DFT results

[r2SCAN] SrRh2As2 (I4/mmm): highest mode slope = 3.5 cm-1/GPa, highest mode Gruneisen parameter = 1.17, least Gruneisen parameter of modes from 50 cm-1 = 0.65, bulk modulus = 82 GPa
[r²SCAN+rVV10] Bi3TeS2 (P-3m1): highest mode slope = 4.6 cm-1/GPa, highest mode Gruneisen parameter = 0.52, least Gruneisen parameter of modes from 50 cm-1 = -0.5, bulk modulus = 27 GPa